Computed values

Task: estimate the PBE result for wurtzite BN (under biaxial strain of +0.8% in the (11-20) plane).
Answer: electron band mass 0.42 m₀

Task: estimate the PBE result for orthorhombic SnSrTi2O6 in Amm2, No. 38 (remark: doubtful).
Answer: electron band mass 1.34 m₀

Task: estimate the PBE result for Cd2SeSO8 in Pm.
Answer: electron band mass 0.40 m₀

Q: What does PBE+U give for cubic BaSnZrTiO6 in F-43m, No. 216?
A: The electron band mass is 0.68 m₀.

Task: estimate the PBE+D3(BJ) result for monoclinic HfS3 in P21/m, No. 11 (+4.5% biaxial strain in (001), no Poisson relaxation).
Answer: electron band mass 0.68 m₀

Task: estimate the PBEsol result for trigonal ordered Ga0.5Al0.5BN2 in P3m1, No. 156 (+1.5% biaxial strain in (0001), no Poisson relaxation).
Answer: electron band mass 0.65 m₀

Task: estimate the r2SCAN result for tetragonal PbTiO2S in P4/mmm, No. 123 (remark: doubtful).
Answer: electron band mass 0.62 m₀

Q: What does PBE give for rhombohedral ordered Sc0.75In0.25N in R-3m, No. 166?
A: The electron band mass is 0.43 m₀.